DFT results

formula  symmetry  system  functional  remark  result
LiBGeO₄  I-4, #82  (100) facet, 11.4 Å thick layer  DFT-PBE  -  VBM depth below vacuum 7.2 eV
Pt₄Ti₄Ge₃Si  Amm2, #38  Ti-site Sc (site 2 of 3), 1 out of 8  DFT-PBEsol  -  computed maximum gap around the Fermi energy 0.765 eV; computed electronic gap between occupied and empty levels 0.000 eV
vanadium(III) oxychloride  -  2D form  DFT-PBEsol  -  work function φ 5.2 eV
tetragonal strontium titanate  -  (100) facet, 10.9 Å thick layer  rigid-ion Morse (force field)  doubtful  E_surf 1.7 J m-2
hafnium silicate  P-42₁m, #113  (100) facet, 9.0 Å thick layer  DFT-HSE06  -  computed E_g (direct) 6.422 eV
GaIn₃PAs₃  Pmm2, #25  -  DFT-PBEsol  -  volume per atom 26 Å³ per atom
BaMn2P2  -  (101) film, about 11 Å thick, with As for the outermost P  DFT-r2SCAN  -  mean density of states in a window of roughly ±0.2 eV centred on E_F 0.501 states/eV per atom; degree of spin polarisation around E_F -6.36 %; maximum spin magnetic moment on a single atom 3.123 μB
ScYGeSiO₇  P1, #1  -  DFT-HSE06  -  computed energy band gap 6.3 eV